Calculated properties

According to SevenNet-l3i5 (machine-learned potential), Cd₂Li₂PSb (space group R3m, rhombohedral) has a Hill-averaged shear modulus GH of 16.96 GPa, an aggregate Young's modulus Y (VRH) of 44.72 GPa, a C11 of 64.70 GPa, a C12 of 32.42 GPa, a C13 of 27.54 GPa and a C33 of 65.79 GPa.

According to r2SCAN, TiCu2Sb (space group P4/mmm) has an electron-phonon resistivity at 300 K of 17.7 micro-ohm cm.